formula & case & functional & minimum O–Sb interatomic distance in charge state 0 [Å] & O off-site displacement, q = 0 [Å] \\
\hline
rhombohedral antimony(III) telluride & O_Te center, Wyckoff position 6c, coordinated by 3 Sb at an average distance of 3.00 Å & DD-RSH-CAM & 2.00 & 1.14 \\